DFT results

Formula, Space group, Functional, Result
BaBiO3, "R3, No. 146", r2SCAN, mean Bader charge on barium atoms 1.59 e; mean Bader charge on bismuth atoms 2.21 e; mean Bader charge on oxygen atoms -1.27 e
Co2Pd2O7, "Fd-3m, No. 227", r2SCAN, mean atomic spin moment of cobalt including its induced spin density 1.99 Bohr magnetons
MoMnRh2, "I4/mmm, No. 139", r2SCAN, C11 281 GPa; C12 169 GPa; C13 183 GPa; C33 361 GPa; C44 142 GPa; C66 152 GPa
Cs2MgBr4, I4/mmm, r²SCAN+rVV10 shifted to the HSE06 gap, direct optical absorption onset E_onset at 1 μm⁻¹ 5.25 eV; computed optical absorption onset relative to Eg 0.25 eV; direct optical absorption onset E_onset at 10 μm⁻¹ 6.29 eV; optical absorption coefficient for vertical transitions at a wavelength of 589 nm 0.00 per μm; ideal PCE at 0.5 μm absorber thickness (direct transitions only) 0.0 %